First-principles data

Within DFT-r2SCAN, La2Co2Ga in Immm is found to have an average atomic basin volume of lanthanum from Bader analysis of 23.1 Å^3, an average atomic basin volume of cobalt from Bader analysis of 19.0 Å^3 and an average atomic basin volume of gallium from Bader analysis of 20.4 Å^3.
Within DFT-r2SCAN, Ba6AgAu2N in R3 is found to have an average atomic basin volume of barium from Bader analysis of 37.7 Å^3, an average atomic basin volume of silver from Bader analysis of 47.6 Å^3, an average atomic basin volume of gold from Bader analysis of 50.4 Å^3 and an average atomic basin volume of nitrogen from Bader analysis of 22.2 Å^3.